First-principles data

crystal  symmetry  method  remark  ΔE_f [eV per atom]  measured
zinc-blende GaAs  F-43m  revPBE+D3(BJ)  -  -0.28  formation enthalpy = -17 kcal/mol (298 K)
ZnPbSi  #194  r2SCAN  -  0.58  -
Al3P2As  Cc  r²SCAN+rVV10  doubtful: it includes the strain energy of another functional's geometry  -0.69  -
InSc2AlN4  #156  optB88-vdW  -  -1.36  -
Sn2BiTaO6  Fm-3m  r2SCAN  doubtful: it includes the strain energy of another functional's geometry  -1.61  -
YGaAl2N4  #156  PET-OMat-S (machine-learned potential)  -  -1.09  -
Co4HfTiGe4  #65  MACE-MPA-0 (machine-learned potential)  -  -0.37  -
ScTiTaO6  #102  MACE-MPA-0+D3(BJ) (machine-learned potential)  -  -3.32  -
icosahedral boron arsenide (B6As)  -  PET-OMAD-S (machine-learned potential)  -  -0.16  -
Tm5Cr2Si2  #64  PBE  -  -0.12  -
TiMoSi2  #25  LDA  -  -0.46  -
K2BiSbTe4  #12  PET-OMat-S (machine-learned potential)  -  -0.58  -